Computed values

With r²SCAN-D4//ωB97X-D3(BJ), we obtain for the gas-phase ion-pair formation e⁻ + InH2Et → InH2⁻ + C2H5⁺ + e⁻ (remark: not checked against measurements) a thermodynamic threshold (T = 0 K) of 9.18 eV. Calculations on the appearance of I⁺ from gaseous RuI(CO) under electron impact (co-products: Ru(CO) + 2 e⁻) with r²SCAN-D4//ωB97X-D3(BJ) (remark: not checked against measurements; includes a large, rough spin-orbit shift; a ground state's spin is unsure) yield a thermodynamic threshold (T = 0 K) of 12.86 eV. Calculations on the polar dissociation of an isolated Co(O)H₂ molecule by electron impact to isomerized CoH₂⁺ and O⁻ with r²SCAN-D4//ωB97X-D3(BJ) (remark: not checked against measurements; the double hybrid and the other functionals disagree; a species has a lower, rearranged form; the neutral has a lower form) yield a thermodynamic threshold (T = 0 K) of 10.05 eV. Calculations on the appearance of Cl⁺ from gaseous YCl₃(NH₃) under electron impact (co-products: YCl₂(NH₃) + 2 e⁻) with CCSD(T)//ωB97X-D3(BJ) (remark: not checked against measurements) yield a thermodynamic threshold (T = 0 K) of 18.59 eV. With r²SCAN-D4//ωB97X-D3(BJ), we obtain for the gas-phase dissociative electron attachment e⁻ + IrCp(C2Me2) → IrCp⁻ + MeC≡CMe (C2Me2: 2-butyne) (remark: not checked against measurements) a thermodynamic threshold (T = 0 K) of 3.27 eV. With PBE0-D3(BJ)//ωB97X-D3(BJ), we obtain for the gas-phase dissociative ionization e⁻ + c-C4F8 → c-C4F7⁺ + F + 2 e⁻ (parent molecule: octafluorocyclobutane) a thermodynamic threshold (T = 0 K) of 14.86 eV. Calculations on the gas-phase dissociative electron attachment e⁻ + PH2(NHtBu) → PH2⁻ + NHtBu with ωB97M-V//ωB97X-D3(BJ) (remark: not checked against measurements) yield a thermodynamic threshold (T = 0 K) of 1.87 eV. Calculations on the gas-phase ion-pair formation e⁻ + CoMe(CO)2 → Co(CO)2⁺ + CH3⁻ + e⁻ with B2GP-PLYP-D3(BJ)//ωB97X-D3(BJ) (remark: not checked against measurements) yield a thermodynamic threshold (T = 0 K) of 8.72 eV.